DFT results

amorphous SiO2 with 4.1 × 10¹⁴ F atoms/cm², reaction MoCl5 → MoCl4* + Cl*, 1.45 nm² cell, gas at 10 Pa by transition-state theory on rev-vdW-DF2//r2SCAN+rVV10 (remark: this method missed its lab check on sticking probabilities; one patch of a glass that a learned potential made; the slab has a lower form; with estimated vibrations) → common logarithm of the forward reaction rate coefficient (per second, from the adsorbed state) at 250 °C -12.9
dissociation of SiCl3F* into SiCl2F* and Cl* on Si-terminated hexagonal MoSi2(10-11) by harmonic transition-state theory on r2SCAN+rVV10//rev-vdW-DF2 (remark: the same calculation in rev-vdW-DF2 missed its lab check on barriers) → log10 k_fwd (s⁻¹) at 200 °C 2.7, log10 k_fwd (s⁻¹) at 300 °C 4.3, log10 k_fwd (s⁻¹) at 400 °C 5.5, log10(k_rev/s⁻¹) at 300 °C, per site at unit coverages -3.1, log10 of the reaction probability per gas-surface collision at 300 °C -8.5
Mg-doped antipolar orthorhombic Pbca Hf0.5Zr0.5O2 with 3.12% Mg on the cation sites and 1.56% charge-compensating O vacancies on the O sites, clamped to the polar phase's (001) plane at -3% biaxial strain, in its own lowest orientation, one quasi-random Zr16Hf15MgO63 cell by r2SCAN+rVV10 (remark: not checked against measurements) → energy above the polar Pca2_1 film -87.1 meV per formula unit
the aqueous equilibrium [Co(HO2)(H2O)5]⁺ + HO2⁻ ⇌ [Co(HO2)2(H2O)3] + 2 H2O, ligand, in any protonation state: peroxide by LC-ωPBE-D3(BJ)/SMD//B3LYP-D4 with no outer waters (remark: the same calculation in ωB97M-V/SMD missed its lab check; the method's mean absolute error on like measurements is 8.8 log units) → log10 of the association constant at 25 °C 11.5